Simulation summary

Calculations on the gas-phase silylation Ni(CH2CHCH2)Cp + Si2Cl6 → Ni(SiCl3)Cp + SiCl3CH2CHCH2 with PBE0-D3(BJ)//ωB97X-D3(BJ) (remark: not checked against measurements; a far lower saddle may exist) yield an activation enthalpy at 298 K (from separated reactants, triplet path) of 84.4 kJ/mol.

Calculations on Sc on Si's site next to interstitial C in 4H-SiC (P63mc) (4H polytype, charge 0, spin 1/2, on the quasi-cubic site of Si, about Cs symmetry, nucleus: Sc with 6 C at 2.09 to 2.61 Å, part of the defect, 2.34 Å from the atom with the most spin) with PBEsol on HSE06 geometries (remark: transition-metal guests' couplings missed their lab check) yield an isotropic ⁴⁵Sc hyperfine coupling a of -25.2 MHz and an axial ⁴⁵Sc hyperfine coupling b (A∥ = a + 2b) of 7.99 MHz.

Calculations on 2H-MoS2 (space group P63/mmc) doped with 2.3×10²¹ cm⁻³ zirconium occupying 12.5% of the molybdenum sites (layered crystal in bulk form, neutral dopant superlattice, r2SCAN+rVV10 cell parameters of the undoped host, SOC excluded) with r2SCAN on r2SCAN+rVV10 geometries (remark: not checked against measurements; one dopant per cell can't show mixed charge states) yield a number of free holes per dopant of 2.

With HSE06-D3(BJ)//r2SCAN+rVV10, we obtain for the reaction O-WCl5* + H2O → O-WCl4(OH)* + HCl (co-reactant's ligand exchange; following O-H* + WCl6 → O-WCl5* + HCl; the grafted W is bonded to one O of the surface) on α-cristobalite SiO2(101) with 4.9 single silanols per nm² (1.63 nm² cell) a calculated gap of the thin slab with its surface states (before the step) of 3.15 eV, a highest occupied level of the slab (before the step, relative to vacuum) of -8.95 eV, a lowest unoccupied level of the slab (before the step, relative to vacuum) of -5.79 eV, a calculated gap of the thin slab with its surface states (after the step, with any gaseous product gone) of 3.43 eV, a highest occupied level of the slab (after the step, with any gaseous product gone, relative to vacuum) of -8.52 eV and a lowest unoccupied level of the slab (after the step, with any gaseous product gone, relative to vacuum) of -5.09 eV.

Calculations on the etch step (*Si)(*SiH)SiBr2 + HBr(g) → (*Si)SiBr3 + *SiH2 (HBr breaking the Si-Si chain bond; once the site has reacted with 1 HBr) on H-terminated Si(110) (one H per surface Si atom) (in-plane cell area of 1.25 nm²) with r2SCAN+rVV10 yield a change in the cell's outward dipole (at the transition state, from the surface before the step) of -0.48 e Å, a Hirshfeld charge of the reacting Br atom (at the transition state) of -0.26 e, a Hirshfeld charge of the reacting H atom (at the transition state) of -0.05 e and a change in the cell's outward dipole (with the products adsorbed, from the surface before the step) of -0.20 e Å.

Calculations on the reaction N-H* + InMe3 → N-InMe2* + CH4 (first ligand exchange) on amorphous Si3N4 with 4.3 NH2 and 4.3 NH per nm² (simulation cell of area 1.16 nm²) with r2SCAN+rVV10 (remark: not checked against measurements; one patch of a glass that a learned potential made) yield an adsorption energy before reaction (negative if bound) of -1.27 eV and a reaction energy (from the separated reactants to the separated products, at the best site found) of -1.76 eV.

Calculations on the step running along [-12-10] that results from misorientation towards (0001) on the (10-11) surface of hexagonal Co (cobalt) (P63/mmc) (one-layer step derived from non-reconstructed vicinal (30-34), 14.5 Å terraces capped by a narrowly spaced plane pair, energetically preferred edge termination at the PBEsol level, its lowest-coordination site being Co with 7 nearest neighbors) with LDA on rescaled PBEsol geometries (remark: the same calculation in r2SCAN+rVV10 missed its lab check; depends on the convention for the terraces' area, here their perpendicular projection) yield a step formation energy per period of 289 meV and a step formation energy per length of 119.1 meV/Å.

With harmonic transition-state theory on r2SCAN+rVV10//rev-vdW-DF2, we obtain for SiF4(ads) → SiF3(ads) + F(ads) on Si-terminated Mo5Si3(110) (remark: the same calculation in rev-vdW-DF2 missed its lab check on barriers) a log10 of the forward rate constant in s⁻¹ (200 °C) of 2.8, a log10 of the forward rate constant in s⁻¹ (300 °C) of 4.4, a log10 of the forward rate constant in s⁻¹ (400 °C) of 5.4, a log10 of the backward rate constant in s⁻¹ (300 °C, per site at unit coverages) of 1.2 and a log10 of the reaction probability per collision from the gas (300 °C) of -8.3.

With LC-ωPBE-D3(BJ)/SMD//B3LYP-D4, we obtain for the aqueous cleavage of the Si-N bond of Si(CH2SiH3)(OH)2-NHSiH3 (a cluster model of SiCN) by water (helped by NH3) (3 further explicit waters, etchant at 1 mol/L, associative path) (remark: this method missed its lab check; in ωB97M-V/SMD it lies below a neighboring minimum, so is no barrier from that side) a Gibbs energy of the third transition state relative to the separated reactants (Si-N breaks, 25 °C) of 36.4 kJ/mol.

With RPBE//rev-vdW-DF2, we obtain for the reaction Si2H6* → 2 SiH3* on Si-terminated tetragonal MoSi2(112) precovered with 2.4 (CH3)3CN per nm² (1.65 nm² cell) (remark: not checked against measurements) a reaction energy (each species adsorbed separately) of 0.22 eV.

With ωB97M-V//r2SCAN+rVV10, we obtain for SiH3(NiPr2) adsorbed on the clean m-HfO2(001) surface (coverage 0.95 per nm², reacted: split into SiC6H16N (on Hf and O) and H (on Hf), 1 Si-H bond opened) (remark: not checked against measurements; the surface is metastable, as it has a lower form; other products may be lower) a reactive adsorption energy from the gas (negative if exothermic) of -2.77 eV.

With r²SCAN, we obtain for an O atom (bonded to 3 In at 2.07 to 2.14 Å) in amorphous phase of In-Ga-Zn-O with 10:1:1 cation stoichiometry (sample 7, generated by quenching, no defect introduced) (remark: such values missed their lab check; a learned potential made the glass) a quadrupole coupling C_Q of ¹⁷O of 4.54 MHz and a field-gradient asymmetry η of 0.32.

Calculations on Si–N bond cleavage in the silicon nitride cluster model Si(NH2)2(OH)-NH2 by HF with H3PO4 in aqueous solution (3 additional explicit water molecules, 1 M preassociated etchant, associative pathway) with LC-ωPBE-D3(BJ)/SMD//B3LYP-D4 (remark: this method missed its lab check) yield a Gibbs energy of the reactant complex relative to the separated reactants (25 °C) of -25.4 kJ/mol, a Gibbs energy of the first transition state relative to the separated reactants (Si-F forms and H transfer, 25 °C) of -11.7 kJ/mol, a Gibbs energy of the first intermediate relative to the separated reactants (adduct, 25 °C) of -56.2 kJ/mol, a Gibbs energy of the second intermediate relative to the separated reactants (adduct, 25 °C) of -41.2 kJ/mol, a Gibbs energy of the third intermediate relative to the separated reactants (adduct, 25 °C) of -101.2 kJ/mol and a Gibbs energy of the fourth intermediate relative to the separated reactants (adduct, 25 °C) of -75.5 kJ/mol.

Calculations on substitutional N on the O site in amorphous Ga-Zn-O (Ga:Zn = 5:1) (O site, first coordination shell in the undefected structure: 3 Ga at 1.84, 1.88, 1.90 Å) with HSE06 (relaxed in HSE06) (remark: a learned potential made the glass; not checked against measurements, and a related check on crystals missed; one site in one model) yield an effective correlation energy U of 0.54 eV.

With r2SCAN on HSE06 geometries, we obtain for a complex of carbon incorporated on the oxygen sublattice and chlorine incorporated on the oxygen sublattice (C_O–Cl_O) in monoclinic zirconium dioxide (charge -2, spin 1/2, on the O site with 4 Zr at a mean 2.21 Å and the O site with 3 Zr at a mean 2.09 Å, about C1 symmetry, nucleus: Zr with 6 O at 2.11 to 2.28 Å and 1 Cl at 2.41 Å, with the most spin) a net spin on the atom (in its Voronoi cell) of 0.348 electrons.

With r2SCAN+rVV10, we obtain for a gain peak (mostly the antisymmetric C-H stretch of CH3 bonded to N; the lower in wavenumber of 2 such) in the infrared difference spectrum (after less before, reacting groups only, field normal to the surface, 20 cm-1 line width) of the step SiMe3(NMe2) → SiMe3* + NMe2* on clean GaN(10-10) (simulation cell of 1.0 nm²) (remark: the product may have lower forms) a harmonic wavenumber of 2965 cm-1.